Calculated properties

Crystal, Space group, Case, Functional, Remark, Result
monoclinic HfO2, P21/c, "Sn on Hf's site next to Sn on Hf's site, charge -2, atom: Sn with 6 O at 1.98 to 2.14 Å, part of the defect", r2SCAN meta-GGA, -, Bader charge of Sn (ground state) 2.54 e
(0001)-oriented β-Si3N4 with surface concentrations of 6.0 × 10¹⁴ NH2/cm² and 6.0 × 10¹⁴ NH/cm², -, "Sn atom (in a molecule with no bond to the surface; bonded to 4 N) of intact adsorbed Sn(NMe2)4, coverage 0.67 × 10¹⁴ cm⁻²", r2SCAN on r2SCAN+rVV10 geometries, -, "Bader charge of Sn (ground state) 2.09 e; Bader charge of Sn (with the core hole, counting its charge) 2.30 e; adsorbate's gain of Bader electrons with the core hole (which overstates the charge transfer) 0.07"
Sn on Zr's site in amorphous Ni50Zr50, -, mean over sites, r2SCAN meta-GGA, a learned potential made the glass, Bader charge of Sn -0.46 e; Bader volume of Sn 22.3 Å³; magnetic moment of Sn 0 μB; distance from Sn to its nearest atom 2.58 Å
Sn atom occupying an Ir site in amorphous Ir45Ta55, -, averaged over sites, r2SCAN meta-GGA, a learned potential made the glass, Bader charge of Sn 0.10 e; Bader volume of Sn 17.2 Å³; magnetic moment of Sn 0 μB; distance from Sn to its nearest atom 2.62 Å